Computed values

## RuH(PF₃)₃* → RuH(PF₃)₂* + PF₃* on Ru/Si-terminated RuSi(110) with the CsCl structure
harmonic transition-state theory on r2SCAN+rVV10//rev-vdW-DF2 results
remark: the same calculation in rev-vdW-DF2 missed its lab check on barriers
log10(kf/s⁻¹) at 200 °C: 1.9
log10(kf/s⁻¹) at 300 °C: 3.7
log10(kf/s⁻¹) at 400 °C: 5.0
lg(k_rev/s⁻¹) at 300 °C, site-normalised, unit coverages: 2.8

## surface reaction H₂O* + I* ⟶ HI* + OH* on the Mo(111) slab
harmonic transition-state theory on RPBE//rev-vdW-DF2 results
common logarithm of the rate constant of the forward reaction in s⁻¹ per site, at 200 °C and unit coverages: -3.3
common logarithm of the rate constant of the forward reaction in s⁻¹ per site, at 300 °C and unit coverages: -0.6
common logarithm of the rate constant of the forward reaction in s⁻¹ per site, at 400 °C and unit coverages: 1.3
lg(k_rev/s⁻¹) at 300 °C, site-normalised, unit coverages: 12.2

## SiO* dissociation to O* and Si* on the Al/Ni-terminated NiAl(110) surface
harmonic transition-state theory on rev-vdW-DF2 results
remark: this method missed its lab check on barriers
log10(kf/s⁻¹) at 200 °C: 6.8
log10(kf/s⁻¹) at 300 °C: 7.8
log10(kf/s⁻¹) at 400 °C: 8.5
lg(k_rev/s⁻¹) at 300 °C, site-normalised, unit coverages: 9.8
log10 of the reactive uptake coefficient per gas-surface collision at T = 300 °C: 0.0

## elementary step SiBrI₂* + * → SiBrI* + I* on tetragonal MoSi₂(112) with Si termination
harmonic transition-state theory on optB88-vdW//rev-vdW-DF2 results
remark: the same calculation in rev-vdW-DF2 missed its lab check on barriers; the surface itself rearranges
log10(kf/s⁻¹) at 200 °C: 8.8
log10(kf/s⁻¹) at 300 °C: 9.5
log10(kf/s⁻¹) at 400 °C: 9.9
lg(k_rev/s⁻¹) at 300 °C, site-normalised, unit coverages: 6.0

## Zn(C₂H₅)F* → ZnF* + C₂H₅* on Rh(111)
harmonic transition-state theory on rev-vdW-DF2 results
remark: this method missed its lab check on barriers; the saddle is mainly another motion than the bond's breaking
log10(kf/s⁻¹) at 200 °C: 9.9
log10(kf/s⁻¹) at 300 °C: 10.3
log10(kf/s⁻¹) at 400 °C: 10.6
lg(k_rev/s⁻¹) at 300 °C, site-normalised, unit coverages: 4.8
log10 of the reactive uptake coefficient per gas-surface collision at T = 300 °C: 0.0

## the reaction H2* + O* → OH* + H* on Ru(0001) precovered with 11.8 O per nm², 1.02 nm² cell
harmonic transition-state theory on r2SCAN+rVV10//rev-vdW-DF2 results
remark: the same calculation in rev-vdW-DF2 missed its lab check on clean surfaces' barriers; a stray imaginary mode, so a lower structure may lie near
common logarithm of the rate constant of the forward reaction in s⁻¹ per site, at 200 °C and unit coverages: 2.0
common logarithm of the rate constant of the forward reaction in s⁻¹ per site, at 300 °C and unit coverages: 3.3
common logarithm of the rate constant of the forward reaction in s⁻¹ per site, at 400 °C and unit coverages: 4.1

## the reaction CH4* → CH3* + H* on Cu(111)
harmonic transition-state theory on optB88-vdW//rev-vdW-DF2 results
remark: the same calculation in rev-vdW-DF2 missed its lab check on barriers
log10(kf/s⁻¹) at 200 °C: -4.7
log10(kf/s⁻¹) at 300 °C: -2.0
log10(kf/s⁻¹) at 400 °C: -0.1
lg(k_rev/s⁻¹) at 300 °C, site-normalised, unit coverages: 7.3
log10 of the reactive uptake coefficient per gas-surface collision at T = 300 °C: -13.2

## elementary step *TiI₄ → *TiI₃ + *I on the Si/Ti-terminated (131) facet of TiSi₂ (C54 structure, a < b < c)
harmonic transition-state theory on optB88-vdW//rev-vdW-DF2 results
remark: the same calculation in rev-vdW-DF2 missed its lab check on barriers; the saddle has no imaginary mode on a rigid slab; it probably has a faster way to split
log10(kf/s⁻¹) at 200 °C: 12.5
log10(kf/s⁻¹) at 300 °C: 12.5
log10(kf/s⁻¹) at 400 °C: 12.5
lg(k_rev/s⁻¹) at 300 °C, site-normalised, unit coverages: 6.5
log10 of the reactive uptake coefficient per gas-surface collision at T = 300 °C: 0.0

## reaction cyclo[C(CH3)CH2CH2CHCH]* → MeCpH* + H* on Ir(111), MeCpH: 1-methylcyclopentadiene
harmonic transition-state theory on r2SCAN+rVV10//rev-vdW-DF2 results
remark: the same calculation in rev-vdW-DF2 missed its lab check on barriers
log10(kf/s⁻¹) at 200 °C: 11.4
log10(kf/s⁻¹) at 300 °C: 11.6
log10(kf/s⁻¹) at 400 °C: 11.8
lg(k_rev/s⁻¹) at 300 °C, site-normalised, unit coverages: 5.5

## reaction Cu(iPr-amd)* → Cu(CH3CH(CH2)NC(CH3)NCH(CH3)CH3)* + H* on Al-terminated θ-CuAl2(001) precovered with 21.9 Cu per nm², 1.83 nm² cell, iPr-amd: N,N'-diisopropylacetamidinate
harmonic transition-state theory on RPBE//rev-vdW-DF2 results
remark: the surface itself rearranges; the layer rearranges into a lower form than its reference; counts from the reactant's rearranged layer; the top may be too high, as its layer is in a higher form than the reactant's; the layer is metastable; may be too fast, as any rise to the separated fragments isn't counted
log10(kf/s⁻¹) at 200 °C: -4.0
log10(kf/s⁻¹) at 300 °C: -1.2
log10(kf/s⁻¹) at 400 °C: 0.8

## Mo(NH₂)F₄* + H* → Mo(NH₂)F₃* + HF* on the Mo/N-terminated β-Mo₂N(001) surface
harmonic transition-state theory on optB88-vdW//rev-vdW-DF2 results
remark: the same calculation in rev-vdW-DF2 missed its lab check on barriers; the barrier may be too low, as DFT didn't follow the whole path
common logarithm of the rate constant of the forward reaction in s⁻¹ per site, at 200 °C and unit coverages: -8.1
common logarithm of the rate constant of the forward reaction in s⁻¹ per site, at 300 °C and unit coverages: -4.2
common logarithm of the rate constant of the forward reaction in s⁻¹ per site, at 400 °C and unit coverages: -1.4
lg(k_rev/s⁻¹) at 300 °C, site-normalised, unit coverages: 5.6

## dissociation step *CH₂NH₂ → *CH₂ + *NH₂ on the (110) facet of IrAl terminated by both Al and Ir
harmonic transition-state theory on RPBE//rev-vdW-DF2 results
log10(kf/s⁻¹) at 200 °C: 1.3
log10(kf/s⁻¹) at 300 °C: 3.4
log10(kf/s⁻¹) at 400 °C: 4.8
lg(k_rev/s⁻¹) at 300 °C, site-normalised, unit coverages: 4.7

## reaction of adsorbed SiCH₃ with adsorbed H to form adsorbed CH₄ and adsorbed Si on Si-terminated IrSi(011) (indexed with b < a < c)
harmonic transition-state theory on RPBE//rev-vdW-DF2 results
common logarithm of the rate constant of the forward reaction in s⁻¹ per site, at 200 °C and unit coverages: -7.7
common logarithm of the rate constant of the forward reaction in s⁻¹ per site, at 300 °C and unit coverages: -4.2
common logarithm of the rate constant of the forward reaction in s⁻¹ per site, at 400 °C and unit coverages: -1.7
lg(k_rev/s⁻¹) at 300 °C, site-normalised, unit coverages: -4.1

## the reaction (CH3)2NNH2* + O* → CH3N(CH2)NH2* + OH* on W(110)
harmonic transition-state theory on rev-vdW-DF2 results
remark: this method missed its lab check on barriers
common logarithm of the rate constant of the forward reaction in s⁻¹ per site, at 200 °C and unit coverages: -1.2
common logarithm of the rate constant of the forward reaction in s⁻¹ per site, at 300 °C and unit coverages: 1.2
common logarithm of the rate constant of the forward reaction in s⁻¹ per site, at 400 °C and unit coverages: 2.8
lg(k_rev/s⁻¹) at 300 °C, site-normalised, unit coverages: 4.8